Calculated properties

compound & space group & system & method & result \\
\hline
Mg3 O4 Zn1 & Cmmm, orthorhombic & -0.8% uniaxial strain along [010] & PET-OMat-S (machine-learned potential) & lowest optical phonon at the zone centre (negative if imaginary) 142.7 cm⁻¹ \\
Hf1 N3 Nb1 Ti1 & Imm2, orthorhombic & - & PET-OMat-S (machine-learned potential) & shear modulus (Hill average) 124.1 GPa; Young's modulus (Hill average) 322.4 GPa; Poisson's ratio (Hill average) 0.299; longitudinal speed of sound in a polycrystal 6.849 km/s; transverse speed of sound in a polycrystal 3.670 km/s; elastic Debye temperature 551.2 K \\